Simulation summary

Calculations on Li on Ga's site next to interstitial F in wurtzite GaN in P63mc (net spin 1 μB at charge 0 and 0 μB at charge -1) with DD-r2SCAN (remark: the same atoms are lower as another defect) yield a mass-weighted displacement ΔQ between the charge states (0/-1) of 2.04 amu^½ Å and a largest displacement of an atom between the charge states (0/-1) of 0.22 Å.